PBEsol gives the (111) surface plane of Mg3SiN in Pm-3m a surface energy per unit area of 0.94 J/m2.
HSE06+D3 predicts that W15Te6Se10S14 in Cm has an E_f of -0.65 eV/atom.
r2SCAN predicts that GdYH2O2 in Pmc21 (remark: without scattering by spins) has a r2SCAN phonon thermal conductivity in the a direction at 300 K from Boltzmann transport theory of 16.90 W m⁻¹ K⁻¹, a phonon thermal conductivity along b at 300 K from r²SCAN Boltzmann transport calculations of 13.30 W m⁻¹ K⁻¹, a κL along c at 300 K (r2SCAN-BTE) of 15.97 W m⁻¹ K⁻¹, a mean κ_lat at 300 K with no phonon–isotope scattering (r2SCAN phonon BTE) of 15.55 W m⁻¹ K⁻¹ and a highest principal lattice thermal conductivity (LTC) at 300 K from an r2SCAN phonon BTE calculation of 16.90 W m⁻¹ K⁻¹.
r2SCAN gives the (100) surface plane of Cs2NaErF6 double perovskite (same facet, different termination) a surface energy per unit area of 0.49 J/m2.
HSE06 gives Hf2Os4SnGe in R-3m a calculated bandgap energy of 0.45 eV.
r²SCAN+rVV10, from the optical spectrum predicts that Sr16NiGa4Si27 in P-6m2 (wavelength: 633, thickness: 10) has an intraband plasma energy ħω_p of 2.89 eV.
Boltzmann equation in PET-MAD, on a structure that the potential relaxed and DFT didn't gives AcTeS in P21/c (temperature: 300) an off-diagonal share of the lattice thermal conductivity at 300 K in an MLIP-based BTE calculation of 9.04 %, a 4ph share of the total scattering rate of heat-carrying phonons at 300 K (phonon BTE with an ML potential) of 7.8 %, a Λ at κ_cum/κL = 0.5 (MLP-based phonon BTE, 300 K) of 9.7 nm, a 300 K lattice thermal conductivity (LTC) along a from the Peierls–Boltzmann equation using a machine-learned potential of 1.45 W m⁻¹ K⁻¹, a lattice contribution to the thermal conductivity along b at 300 K (Boltzmann transport, ML interatomic potential) of 2.06 W m⁻¹ K⁻¹ and a c-axis κ_lat at 300 K from Boltzmann transport with a machine-learned force field of 1.74 W m⁻¹ K⁻¹.
r2SCAN gives the (0001) surface plane of Ti5ZnB8 in P-6m2 a surface energy per unit area of 1.86 J/m2.
r2SCAN gives Mg4Ta2WO12 in R-3 (temperature: 300) a κL along c at 300 K (r2SCAN-BTE) of 6.79 W m⁻¹ K⁻¹.
r²SCAN+U predicts that SmBiV2W2O12 in Pc has a mass density of 7.76 g cm⁻³ and an E_hull (compound itself excluded from the hull) of 0 meV atom⁻¹.
HSE06 gives LiZnInWN4 in Pc a net spin moment of 0.00 Bohr magnetons per atom.
r2SCAN predicts that η-Hf3N2 in R-3m has a V/N of 13.9 Å^3/atom.
r2SCAN gives ZrNb10N in P4/nmm a net spin moment of 0.00 Bohr magnetons per atom.
r²SCAN+rVV10 gives ReAsSe in Pmn21 a shear modulus G of 121 GPa and a Young's modulus of 289 GPa.
r2SCAN gives TlMoO4 in P-3 a net spin moment of 0.00 Bohr magnetons per atom.
r2SCAN gives ScGe3 in Pm-3m a bulk modulus B of 85 GPa.